Simulation summary

## aqueous conversion of [VO(OH)(H2O)4]⁺ (distorted octahedral, doublet) to [VO(OH)(H2O)3]⁺ (trigonal bipyramidal, doublet), water in the balanced reaction taken as liquid
ωB97M-V/SMD//B3LYP-D4 with no outer waters results
remark: not checked against measurements
standard Gibbs energy change at 25 °C: -0.2 kJ/mol

## gaseous Cu(hfac)2(OH2), hfac: hexafluoroacetylacetonato
ωB97M-V//PBE0-D3(BJ) results
ground-state spin multiplicity: 2

## gaseous ZnCl(NiPr2)
PBE0-D3(BJ) results
Zn-Cl distance (centre to ligand): 2.080 Å
Zn-N distance (centre to ligand): 1.802 Å
intrinsic atomic orbital charge on the central Zn: 1.33 e
Bader charge on the central Zn: 1.07 e

## zinc blende Si$_{0.5}$Ge$_{0.5}$, $\mathrm{Si_{i}}$, ordered alloy, lowest-energy configuration for each charge state
HSE06 results
remark: not checked against measurements
transition level above the valence band top at a hydrostatic volume change of -1.5% (+2/0): 0.375 eV
transition level above the valence band top at a hydrostatic volume change of +1.5% (+2/0): 0.386 eV
transition level above the valence band top at -2% biaxial strain in the (001) plane in the most favourable orientation (+2/0): 0.255 eV
transition level above the valence band top at +2% biaxial strain in the (001) plane in the most favourable orientation (+2/0): 0.187 eV
transition level above the valence band top at -1% strain under uniaxial stress along [110] in the most favourable orientation (+2/0): 0.288 eV
transition level above the valence band top at +1% strain under uniaxial stress along [110] in the most favourable orientation (+2/0): 0.310 eV